Computed values

[MACE-MPA-0 (machine-learned potential)] wurtzite zinc monosulfide (space group P6_3mc, no. 186), initially wurtzite: energy relative to the R3m structure = 3.35 meV/atom